Simulation summary

* FeSnSe2O6 (P-1): r2SCAN+U+rVV10 largest atomic magnetic moment 3.93 μ_B, saturation magnetization 0.00 T, E(lowest non-FM order) − E(FM) -160 meV per magnetic atom
* CuNb2Br2F12 (001) surface (P-1): r2SCAN+rVV10 surface formation energy 0.14 J m⁻²